Calculated properties

gaseous C6H5I (name: iodobenzene) was studied in G0W0@ωB97X-D3(BJ)//ωB97X-D3(BJ), where its BE of occupied level 7 (levels counted from the highest, degeneracies grouped) equals 13.2 eV, its BE of occupied level 8 (levels counted from the highest, degeneracies grouped) equals 14.1 eV, its BE of occupied level 9 (levels counted from the highest, degeneracies grouped) equals 14.9 eV, its BE of occupied level 10 (levels counted from the highest, degeneracies grouped) equals 15.5 eV, its BE of occupied level 11 (levels counted from the highest, degeneracies grouped) equals 15.8 eV and its BE of occupied level 12 (levels counted from the highest, degeneracies grouped) equals 17.5 eV.
N2O(a) → N2(a) + O(a) on Ru(0001) precovered with 1.3 2,3-dimethylbutadiene/nm² (1.59 nm² cell, dmbd: 2,3-dimethylbutadiene) was studied in rev-vdW-DF2, where its N-O bond length in the transition state (breaking bond) equals 1.68 Å, its imaginary frequency of the transition state (magnitude, rigid slab) equals 434 cm^-1, its Bader charge on the adsorbate in the transition state (net) equals -1.29 e and its ZPE correction to the forward barrier equals -0.04 eV.
A surface O atom (bonded to H and Hf, and to Si of the adsorbate; 0.1 Å below the adsorbate-free surface's top heavy atom; one of 2 alike) beside intact adsorbed SiBr4 on OH-terminated amorphous HfO2 (6.7 OH nm⁻²) (areal coverage of 0.84 per square nanometer) was studied in r2SCAN+rVV10 (remark: one small patch, and a learned potential made the glass; at best metastable, as a reacted form is lower), where its O-H bond distance equals 0.97 Å, its O-Hf bond distance equals 2.21 Å and its substrate–adsorbate bond distance d(O–Si) equals 1.79 Å.
Within r2SCAN+rVV10, the band of the symmetric C-H stretch of CH2 bonded to two C (one mode per cell) at the reacting site before the step O-H* + O-Ru(EtCp)* → (O)2Ru* + EtCpH (earlier: Ru(EtCp)(dmpd) binds at O-H and loses dmpd as Hdmpd; dmpd = 2,4-dimethylpentadienyl) on a-SiO2 (4.1 OH/nm²) (slab model with a cell area of 1.5 nm²) (remark: such values missed their lab check in r2SCAN+rVV10; one small patch, and a learned potential made the glass) is found to have a harmonic frequency of 2988 cm^-1, a Morse estimate of the anharmonic vibrational wave number of 2859 cm^-1 and an ω_harm (D in place of H) of 2178 cm^-1.
An O atom (neighbours Ga at 1.82 Å (which has 4 O), In at 2.07 Å (6 O), In at 2.19 Å (5 O)) in indium gallium oxide (amorphous, 2 In per 1 Ga) (1 eV broadening applied, energies calibrated with the experimental ZnO peak, for defect-free quenched realization 4 after reorganising to a lower-energy structure) was studied in r2SCAN with a full core hole (remark: such values missed their lab check; a learned potential made the glass), where its O K-edge onset energy (σ = 0.25 Mb) equals 532.13 eV, its O K-edge XAS centroid (528–548 eV) equals 538.52 eV, its position of the 1st of 4 absorption peaks at the O K edge equals 533.6 eV, its absorption peak position E_peak at the O K edge (peak 2 of 4) equals 536.0 eV, its position of the 3rd of 4 oxygen K-edge X-ray absorption peaks equals 538.7 eV and its position of the 4th of 4 absorption peaks at the O K edge equals 544.0 eV.
Within DFT-r2SCAN, an O vacancy holding one H in amorphous In-Si oxide (In:Si = 14:1) (charge state -1, H bonded to two In atoms (1.85 and 1.95 Å), closest O 2.48 Å away from H) (remark: a learned potential made the glass; this method's wavenumbers just missed their lab check) is found to have a maximum harmonic vibrational wavenumber of H of 1526 cm^-1 and a Bader net charge on hydrogen of -0.47 e.
a shorted MIM capacitor with a wurtzite Al0.67Sc0.33N(0001) dielectric and Mo(110) electrodes (8 cation planes thick, ordered alloy with zigzag chains of the rarer cation, bcc Mo strained to fit the film, abrupt single-domain model, with Ta in place of the metal of the electrode's first plane at its top interface, polarized toward the top interface) was studied in r2SCAN+rVV10 (remark: not checked against measurements), where its zero-field OOP polarization of the mid-film geometry (layered-hexagonal ref.) equals 109.1 μC/cm², its D-field in the middle of the film equals 110.3 μC/cm², its mid-film ε_⊥ (vs. bulk clamped to the film's in-plane lattice) equals 0.4 % and its average out-of-plane polar cation–anion displacement in the bulk equals 0.50 Å.
A Zn atom (bonded to 4 O; 3.75 Å from the defect) at an O vacancy holding two H (charge +2; as one H on metal and a hydroxyl; the missing O was bonded to 2 In and 1 Ga; nearest metals Ga at 1.8 Å, In at 2.3 Å, In at 2.4 Å, Zn at 3.4 Å and Zn at 3.7 Å) in amorphous multicomponent oxide with In, Ga and Zn cations in a mole ratio of 5:1:6 was studied in DFT-r2SCAN (remark: not checked against measurements; a learned potential made the glass; without the cell's charged background, about 0.2 eV higher per unit of positive charge; with the core hole its sign may differ), where its initial-state ΔBE(Zn 1s) vs. the Zn mean in the defect-free film equals -0.26 eV and its Zn 1s binding energy shift in the initial-state approximation, relative to the same atom without the defect equals -0.04 eV.
Si on Hf's site in HfZrO4 (space group Pc) (net spin 0 μB at charge 0 and 1 μB at charge -1, in a metastable form at charge 0) was studied in DFT-HSE06 (remark: other motions may carry the capture; the host also self-traps holes; from an extrapolated curve; such barriers missed their lab check, and real ones can be far lower), where its ΔE_b for h⁺ capture (Marcus), initial charge state -1 equals 1.14 eV.
A surface Al atom (bonded to 3 N, and to Br of the adsorbate; 1.8 Å below the adsorbate-free surface's top heavy atom) beside intact adsorbed HBr on AlN(0001) surface with three F atoms per four surface Al atoms (areal coverage of 1.00 per square nanometer) was studied in r2SCAN ΔSCF on r2SCAN+rVV10 geometries (remark: its lab check passed, but had no case like this; the slab has an unscreened polarization field; the slab's own field lowers the top's lines by roughly 0.55 eV against the substrate's; at best metastable, as a reacted form is lower; a bond of the surface opens), where its Al 2p3/2 CLS relative to the substrate component equals 0.29 eV and its initial-state term of ΔE_B(Al 2p3/2) relative to the substrate line equals 0.21 eV.
Within DD-r2SCAN, the Au_Si-S_Si associate in diamond cubic elemental silicon (space group Fd-3m, No. 227) (overall spin moment 1 μB when the defect charge is 0, 0 μB when it is -1) (remark: such values missed their lab check) is found to have a vertical absorption energy for exciting an electron from the defect at charge -1 to the conduction band of 0.31 eV, a vertical emission energy for radiative hole capture at charge state -1 of 0.84 eV and an optical ionization energy (vertical) for hole detrapping from charge 0 of 1.11 eV.
a regular Zr-O bond near the interface of crystalline monoclinic ZrO2(001) on amorphous SiO2 (0.3 Å into the monoclinic ZrO2 from interface 1, total charge 0, reaction: Zr-O + H2 → Zr-H + H-O) was studied in DFT-HSE06 (remark: one path at one site in one model; not checked against measurements), where its forward reaction barrier equals 1.62 eV, its back-reaction barrier, E_b,rev equals 0.59 eV and its energy of the final state relative to the initial state equals 1.03 eV.
The reaction Y-O + NH3 → Y-NH2 + H-O of one molecule with one Y-O bond in amorphous-phase Y2O3 (mean value for 3 representative bonds) was studied in r2SCAN+rVV10 (remark: this method missed its lab check on reaction energies; a learned potential made the glass; the search is unsure in glasses with a metal; many such bonds gave no path; at some sites the attacked bond doesn't fully break; includes a settling of the glass itself; at some sites it includes a lasting rearrangement of the glass), where its reaction energy ΔE referenced to the isolated molecule and the bare glass, negative if favorable equals 0.83 eV.
Within DFT-r2SCAN, a Zn atom (bonded to 3 O; to 4 O without the defect; 3.37 Å from the defect) at an O vacancy holding one H (charge -1; as H on metal; the missing O was bonded to 1 In, 1 Ga and 1 Zn; nearest metals Ga at 1.7 Å, In at 2.2 Å, Zn at 2.4 Å, Zn at 3.1 Å and Zn at 3.2 Å) in amorphous multicomponent oxide with In, Ga and Zn cations in a mole ratio of 1:1:2 (remark: such values missed their lab check; a learned potential made the glass; it may ionize in a larger cell; metals trap two of the electrons, and in HSE06 such forms are almost never as stable as charge +1) is found to have a ⁶⁷Zn NMR quadrupolar coupling parameter C_Q of -11.4 MHz and an electric-field-gradient (EFG) asymmetry η of 0.88.
OH adsorbed on hydroxylated tetragonal SrTiO3(001), SrO-ended, with 3.3 OH that bridge two Sr and 3.3 lattice OH per nm² (coverage 0.83 per nm², intact) was studied in r2SCAN+rVV10 (remark: the real surface's reconstruction is left out; the surface is metastable, as it has a lower form), where its distortion energy of the surface on adsorption equals 0.47 eV, its adsorbate strain energy (distortion/interaction analysis) equals 0.00 eV, its interaction energy (E_int) of the distorted fragments, adsorbate and surface equals -1.99 eV, its nonlocal correlation contribution to the adsorption energy (dispersion) equals -0.10 eV, its adsorption ΔZPE equals 0.13 eV and its maximum adsorbate vibrational wavenumber (harmonic approximation) equals 3596 cm^-1.
B_i in c-boron nitride (total magnetic moment 0 μB for q = +1 and 1 μB for q = 0, metastable configuration at q = +1) was studied in DD-r2SCAN (remark: such values missed their lab check), where its energy released on relaxing charge state +1 from the equilibrium geometry of charge state 0 to its own equals 1.10 eV and its energy released on relaxing charge state 0 from the equilibrium geometry of charge state +1 to its own equals 2.55 eV.
Within r2SCAN molecular dynamics, the recoil ejection of GeH from the surface of slab of Si0.5Ge0.5(100)-(2×1) with one H at each end of every surface dimer (one run with GeH recoiling as a unit at an initial 9.832 eV along the outward normal, bound to the surface by 3 Ge–Si bonds, its Ge starting 1.49 Å below the uppermost atom, 1.22 nm² supercell at 0 K) is found to have a max atomic displacement (slab atoms, at the time of GeH escape) of 1.15 Å.
The etch step (*N)2(*NH)Hf(NH2) + HF(g) → (*N)2(*NH)HfF + NH3(g) (HF replacing NH2; Hf in place of the reacting Si atom; the site also has a dative bond to *NH) on (0001)-oriented β-Si3N4 covered by NH2 and NH species at respective areal densities of 6.0 and 6.0 per nm² (lateral cell size: 1.50 nm²) was studied in r2SCAN+rVV10 (remark: the saddle covers only a later part of the step; the saddle may be that of another motion; charges from the smooth valence density), where its transition-state Bader charge q of the reacting hafnium atom equals 2.46 e, its transition-state Bader charge q of the reacting nitrogen atom equals -1.32 e, its transition-state Bader charge q of the reacting fluorine atom equals -0.77 e and its transition-state Bader charge q of the reacting hydrogen atom equals 0.48 e.
Within a mean-field microkinetic model on optB88-vdW//rev-vdW-DF2 (worse than guessing on published processes), thermal ALD of Cu on Cu(111) from Cu(acac)2, then chd (doses: 10 Pa for 2 s then 100 Pa for 10 s, with 5 s purges, acac: acetylacetonate, chd: 1,3-cyclohexadiene) (remark: this model missed its lab check; the precursor already loosens a ligand as it lands; the model has no sink for the precursor's carbon, so any that stays limits growth; no sign that the precursor is stable; the window has gaps) is found to have a maximum ALD window temperature in a 50–400 °C scan of 375 °C.
An In atom (bonded to 5 O; to 6 O without the defect; 2.39 Å from the defect) at an O vacancy (charge +2; the missing O was bonded to 2 In and 2 Zn; nearest metals Zn at 2.1 Å, Zn at 2.3 Å, In at 2.4 Å, In at 2.4 Å and Zn at 2.8 Å) in indium zinc oxide (amorphous, 1 In per 2 Zn) was studied in HSE06 on r2SCAN geometries (remark: such values missed their lab check, which had only other elements; a learned potential made the glass; includes a lasting rearrangement of the glass), where its C_Q(¹¹⁵In) equals 292 MHz.
the gas-phase dissociative electron attachment e⁻ + Sn(hmds)(OH) → Sn(OH)⁻ + hmds (hmds: bis(trimethylsilyl)amido) was studied in ωB97M-V//ωB97X-D3(BJ) (remark: not checked against measurements), where its thermochemical threshold E_th(0 K) equals 2.73 eV.
Within optB86b-vdW on r2SCAN geometries, Re on Si's site in RhSi (space group Pnma) (remark: not checked against measurements) is found to have a solution energy of Re relative to bulk Re and bulk Si of 4.07 eV.
Within PBEsol + Landauer transport, the Σ13 (001) twist grain boundary in fcc Ir (remark: the same calculation in r2SCAN missed its lab check) is found to have a specific resistance of 0.610 fΩ m², a mean reflection coefficient for electrons of 55.5 % and a ballistic Landauer conductance per unit area of 0.9100 ×10¹⁵ S/m².
Ar_i in trinickel silicide (space group Pm-3m, No. 221) (Ar_Si plus the displaced Si atom, 1 bar Ar atmosphere, compound formation excluded) was studied in RPBE on rescaled r2SCAN geometries (remark: not checked against measurements; the lowest interstitial has a host atom off its site, which may take a high barrier to reach; in the undisturbed crystal it would dissolve less, bind to vacancies more strongly and perhaps move faster; the small cell strains the interstitial, raising its energy), where its log10 of the argon solubility (atoms per host atom) at 100 °C equals -156.2, its log10 of the argon solubility (atoms per host atom) at 400 °C equals -89.0 and its log10 of the argon solubility (atoms per host atom) at 800 °C equals -57.8.